Computed values

When NH₂NH on Mo(110) precovered with 1.1 ethylbenzene molecules per nm² (1.75 nm² cell, PhEt: ethylbenzene) is calculated with r²SCAN+rVV10//rev-vdW-DF2 (remark: the same calculation in rev-vdW-DF2 missed its lab check on clean surfaces; the clean surface's cell may differ in width), the change in adsorption energy from the clean surface (positive if weaker) is 0.14 eV.

When H₂ adsorbed on Ru(0001) with an H precoverage of 13.8 nm⁻² (1.02 nm² of surface per periodic cell) is calculated with optB88-vdW//rev-vdW-DF2 (remark: the same calculation in rev-vdW-DF2 missed its lab check on clean surfaces; it may split as it lands), the change in adsorption energy from the clean surface (positive if weaker) is 0.30 eV.